DFT results

Hf₂AlN MAX phase, neutral N vacancy (V(N)), 32 atoms/cell; OFR2; electronic density of states near the Fermi level (within about 0.4 eV): 0.448 states/eV per atom
Ni₃Sb (I4/mmm); r2SCAN+SOC; electronic density of states near the Fermi level (within about 0.4 eV): 0.753 states/eV per atom
Y4MnGe8 (Pmm2), neutral Y vacancy (site 3 of 4), 26-atom cell; DFT (r2SCAN); electronic density of states near the Fermi level (within about 0.4 eV): 0.439 states/eV per atom; electron spin polarization in an energy window around E_F: -16.42 %; total spin moment m_s of the cell: 7.369 μ_B; highest spin magnetic moment among all atomic sites: 3.462 μ_B
Sc₂CoAs (Amm2); vdW-DF3-opt2; electronic density of states near the Fermi level (within about 0.4 eV): 0.729 states/eV per atom